Simulation summary

With ωB97X-D3(BJ), we obtain for the gas-phase ligand exchange NiCp(NO) + AlH3 → NiH(NO) + AlH2Cp a d(Al–H) of the reacting bond in the second reactant of 1.59 Å, a MBO of the reacting Al–H bond in reactant 2 of 0.95 and a Hirshfeld charge of the aluminum atom in the second reactant of 0.49 e.

Calculations on a C atom (in C5HF6O2; bonded to O and 2 C, and to N of the surface; one of 2 alike) of reacted hexafluoroacetylacetone (enol) (split into C5HF6O2 (on N and Si) and H (on N)) on bare (0001) face of beta-Si₃N₄ (at a coverage of 0.67/nm²) with r²SCAN ΔSCF on r²SCAN+rVV10 geometries (remark: not checked against measurements; the surface is metastable, as it has a lower form; other products may be lower) yield a core-level C 1s binding-energy shift (relative to C bonded to O and 2 C in gaseous Hhfac, a mean over 2 such atoms) of -0.71 eV, an initial-state part of the C 1s shift (relative to C bonded to O and 2 C in gaseous Hhfac, a mean over 2 such atoms) of 0.71 eV and a final-state (screening) part of the C 1s shift (relative to C bonded to O and 2 C in gaseous Hhfac, a mean over 2 such atoms) of -1.42 eV.